{"compound": "Ba2ScMg2Bi4", "space_group": "C2/m", "method": "r2SCAN+rVV10", "absorptive part of the interband relative permittivity at 3 eV": 14, "absorptive part of the interband relative permittivity at 5 eV": 7.9}